{"formula": "the gas-phase ion-pair formation e⁻ + AlCl2(NEt2) → AlCl2⁻ + NEt2⁺ (rearranged) + e⁻", "xc": "ωB97M-V//ωB97X-D3(BJ)", "remark": "not checked against measurements", "thermochemical threshold energy at 0 K [eV]": 6.67}
{"formula": "SnI⁺ formation from gas-phase SnI2 (e⁻ + SnI2 → SnI⁺ + I + 2e⁻)", "xc": "ωB97M-V//ωB97X-D3(BJ)", "remark": "not checked against measurements", "thermochemical threshold energy at 0 K [eV]": 9.54}
{"formula": "the gas-phase ion-pair formation e⁻ + SnF2 → SnF⁺ + F⁻ + e⁻", "xc": "B2GP-PLYP-D3(BJ)//ωB97X-D3(BJ)", "remark": "not checked against measurements", "thermochemical threshold energy at 0 K [eV]": 9.07}
{"formula": "the gas-phase dissociative ionization e⁻ + GaCl(NEtMe) → Ga(NEtMe)⁺ + Cl + 2 e⁻", "xc": "CCSD(T)//ωB97X-D3(BJ)", "remark": "not checked against measurements", "thermochemical threshold energy at 0 K [eV]": 9.88}
{"formula": "the gas-phase dissociative ionization e⁻ + LaCl2(NHMe) → LaCl(NHMe)⁺ + Cl + 2 e⁻", "xc": "r2SCAN-D4//ωB97X-D3(BJ)", "remark": "not checked against measurements", "thermochemical threshold energy at 0 K [eV]": 10.61}
{"formula": "gas-phase dissociative ionization e⁻ + GeH2(thf) → GeH2 + THF⁺ + 2 e⁻", "case": "thf: tetrahydrofuran", "xc": "ωB97M-V//ωB97X-D3(BJ)", "remark": "not checked against measurements", "thermochemical threshold energy at 0 K [eV]": 9.97}
{"formula": "dissociative attachment process e + PdI2 → I + PdI⁻ in the gas phase", "xc": "PBE0-D3(BJ)//ωB97X-D3(BJ)", "remark": "not checked against measurements", "thermochemical threshold energy at 0 K [eV]": -0.52}
{"formula": "gas-phase dissociative electron attachment e⁻ + MoCpH(CO)3 → MoCpH(CO)2⁻ + CO", "xc": "r2SCAN-D4//ωB97X-D3(BJ)", "remark": "not checked against measurements", "thermochemical threshold energy at 0 K [eV]": 0.46}
{"formula": "gas-phase DEA reaction SiOF2 + e⁻ → SiF2 + O⁻", "xc": "r2SCAN-D4//ωB97X-D3(BJ)", "remark": "not checked against measurements", "thermochemical threshold energy at 0 K [eV]": 3.93}
{"formula": "the gas-phase ion-pair formation e⁻ + MoF4(NH2) → MoF4⁻ + NH2⁺ + e⁻", "xc": "PBE0-D3(BJ)//ωB97X-D3(BJ)", "remark": "not checked against measurements", "thermochemical threshold energy at 0 K [eV]": 11.71}
{"formula": "the gas-phase dissociative ionization e⁻ + IrCp(SMe2) → Ir(SMe2) + Cp⁺ + 2 e⁻", "xc": "B2GP-PLYP-D3(BJ)//ωB97X-D3(BJ)", "remark": "not checked against measurements; a ground state's spin is unsure", "thermochemical threshold energy at 0 K [eV]": 11.93}
{"formula": "the gas-phase dissociative electron attachment e⁻ + AlCl2(NSi2H6) → AlCl2 + NSi2H6⁻", "xc": "CCSD(T)//ωB97X-D3(BJ)", "remark": "not checked against measurements", "thermochemical threshold energy at 0 K [eV]": 1.85}
{"formula": "gas-phase dissociative electron attachment e⁻ + Hf(tBu)(OMe)3 → Hf(tBu)(OMe)2⁻ + OCH3", "xc": "r2SCAN-D4//ωB97X-D3(BJ)", "remark": "not checked against measurements", "thermochemical threshold energy at 0 K [eV]": 4.93}
{"formula": "the gas-phase dissociative electron attachment e⁻ + RuHF3 → RuF3 + H⁻", "xc": "PBE0-D3(BJ)//ωB97X-D3(BJ)", "remark": "not checked against measurements; a ground state's spin is unsure", "thermochemical threshold energy at 0 K [eV]": 1.55}
{"formula": "gas-phase dissociative ionization e⁻ + Co(NMe2)2 → Co(NMe2)⁺ + NMe2 + 2 e⁻", "xc": "r2SCAN-D4//ωB97X-D3(BJ)", "remark": "not checked against measurements", "thermochemical threshold energy at 0 K [eV]": 9.55}
{"formula": "neutral loss of OH on electron ionization of gaseous SiOCl(OH) (products: SiOCl⁺ + OH + 2 e⁻)", "xc": "PBE0-D3(BJ)//ωB97X-D3(BJ)", "remark": "not checked against measurements", "thermochemical threshold energy at 0 K [eV]": 14.48}